Computed values

DD-PBE0 on HSE06 geometries predicts that a pair made of substitutional phosphorus on the silicon site and substitutional boron on the silicon site in beta-Si3N4 (P63/m) (charge -1, spin 1/2, about C1 symmetry, nucleus: P with 4 N at 1.67 to 1.79 Å, part of the defect and with the most spin) (remark: this charge is never the stable one) has a net spin on the atom (in its Voronoi cell) of 0.360 electrons.